DFT results

hydroxylated m-HfO2(-111) with terminal and bridging OH coverages of 2.3 and 2.3 nm⁻², surface Hf atom (bonded to 6 O, and to O of the adsorbate; 1.5 Å below the adsorbate-free surface's top heavy atom; one of 2 alike) beside intact adsorbed Ti(OiPr)4, adsorbed at a surface density of 0.57 × 10¹⁴ per cm²
functional: HSE06 ΔSCF on r2SCAN+rVV10 geometries
remark: its lab check passed, but had no case like this; less sure for a transition metal in a compound
ΔEB(Hf 4f7/2) relative to the substrate line: -0.01 eV